Relaxed structures from a DFT study of CH3CHI adsorbed on Mo(110) precovered with 2.3 acac per nm²

They can include metastable forms and reference structures, such as a clean host or a free molecule. Learned potentials proposed many of the starting structures, and made any amorphous part.

A slab (C22H32IMo100O8), relaxed in rev-vdW-DF2 with the first 50 atoms held:
163
Lattice="13.6343 0 0 -4.5448 12.8545 0 0 0 25" pbc="T T F"
Mo 0 0 6
Mo 2.727 0 6
Mo 5.454 0 6
Mo 8.181 0 6
Mo 10.907 0 6
Mo -0.909 2.571 6
Mo 1.818 2.571 6
Mo 4.545 2.571 6
Mo 7.272 2.571 6
Mo 9.998 2.571 6
Mo -1.818 5.142 6
Mo 0.909 5.142 6
Mo 3.636 5.142 6
Mo 6.363 5.142 6
Mo 9.089 5.142 6
Mo -2.727 7.713 6
Mo 0 7.713 6
Mo 2.727 7.713 6
Mo 5.454 7.713 6
Mo 8.181 7.713 6
Mo -3.636 10.284 6
Mo -0.909 10.284 6
Mo 1.818 10.284 6
Mo 4.545 10.284 6
Mo 7.272 10.284 6
Mo 0.909 1.286 8.226
Mo 3.636 1.286 8.226
Mo 6.363 1.286 8.226
Mo 9.089 1.286 8.226
Mo 11.816 1.286 8.226
Mo 0 3.856 8.226
Mo 2.727 3.856 8.226
Mo 5.454 3.856 8.226
Mo 8.181 3.856 8.226
Mo 10.907 3.856 8.226
Mo -0.909 6.427 8.226
Mo 1.818 6.427 8.226
Mo 4.545 6.427 8.226
Mo 7.272 6.427 8.226
Mo 9.999 6.427 8.226
Mo -1.818 8.998 8.226
Mo 0.909 8.998 8.226
Mo 3.636 8.998 8.226
Mo 6.363 8.998 8.226
Mo 9.089 8.998 8.226
Mo -2.727 11.569 8.226
Mo 0 11.569 8.226
Mo 2.727 11.569 8.226
Mo 5.454 11.569 8.226
Mo 8.181 11.569 8.226
Mo 0.021 0.009 10.397
Mo 5.463 0.01 10.398
Mo 4.559 2.546 10.445
Mo -0.884 2.551 10.402
Mo 10.016 2.579 10.442
Mo 6.374 5.139 10.431
Mo 9.069 5.141 10.42
Mo 3.657 5.162 10.417
Mo 2.74 7.722 10.437
Mo -1.802 12.846 10.448
Mo 8.164 0.036 10.461
Mo 1.817 2.578 10.483
Mo 7.268 2.575 10.461
Mo -1.813 5.135 10.457
Mo 0.916 5.119 10.466
Mo -0.012 7.689 10.463
Mo 5.472 7.707 10.452
Mo 8.184 7.731 10.486
Mo 10.888 7.726 10.463
Mo -3.62 10.282 10.452
Mo -0.883 10.258 10.481
Mo 1.803 10.276 10.491
Mo 4.517 10.29 10.459
Mo 7.249 10.283 10.515
Mo 6.352 12.837 10.482
Mo 4.558 6.454 12.546
Mo 3.738 1.241 12.591
Mo 0.968 1.309 12.622
Mo 9.059 1.264 12.627
Mo 11.811 1.272 12.6
Mo 2.874 3.802 12.649
Mo 8.228 3.826 12.56
Mo 10.899 3.832 12.57
Mo 5.444 3.907 12.591
Mo -0.939 6.393 12.574
Mo 3.629 8.892 12.623
Mo -2.749 11.623 12.571
Mo -0.094 3.796 12.702
Mo 1.84 6.325 12.675
Mo 10.067 6.299 12.652
Mo 7.307 6.471 12.72
Mo 0.905 8.84 12.665
Mo -1.829 8.992 12.716
Mo 9.157 9.046 12.697
Mo 6.295 9.096 12.69
Mo 2.639 11.549 12.684
Mo -0.047 11.612 12.669
Mo 5.36 11.57 12.679
Mo 8.326 11.626 12.663
Mo 6.396 1.252 12.804
O 7.689 8.275 14.009
O 0.135 5.387 14.106
O 9.661 0.187 14.314
O 0.791 2.683 14.292
O 2.376 9.075 14.261
O -0.348 9.212 14.302
O 6.342 10.644 14.278
O 10.362 8.627 14.371
C 10.893 0.808 14.601
C 2.447 10.436 14.64
C 7.521 12.771 14.614
C 2.05 3.173 14.692
C 1.363 5.714 14.745
C -0.207 10.56 14.668
C 1.141 11.113 14.691
C 7.521 11.293 14.695
C 7.73 7.09 14.787
C 10.343 7.285 14.764
C 2.259 4.579 14.864
C 9.098 6.59 14.883
C 6.875 1.432 15.016
I 6.764 3.735 14.977
H 12.904 0.341 15.178
H 2.876 1.233 15.199
H 7.954 1.379 15.226
H 1.167 12.035 15.255
H 3.178 4.816 15.409
H 9.183 5.647 15.433
H -1.239 7.332 15.42
H 10.034 2.578 15.501
H -2.202 10.703 15.493
C 2.747 2.236 15.646
H 4.328 10.102 15.632
C 10.796 1.814 15.727
C -2.203 6.928 15.744
H 5.802 7.423 15.69
H 0.77 7.598 15.654
H 8.469 9.651 15.767
C 3.383 10.634 15.813
C -1.166 10.957 15.768
H 11.76 2.325 15.865
H 3.731 2.631 15.927
H 11.519 5.84 15.863
C 1.282 6.664 15.911
C 8.172 10.694 15.918
H 3.634 11.695 15.948
C 6.83 7.167 15.994
H -1.109 12.033 15.976
H 5.048 0.938 16.155
H 2.304 6.927 16.219
H 9.072 11.268 16.178
C 6.133 1.038 16.294
H 6.807 6.207 16.526
H 2.136 2.119 16.562
H 6.522 0.08 16.674
H 10.523 1.309 16.675
H -2.441 7.376 16.729
H 7.191 7.935 16.702
H 2.925 10.247 16.743
H -0.917 10.406 16.697
H 0.771 6.184 16.767
H 7.469 10.746 16.771
H 6.301 1.757 17.115
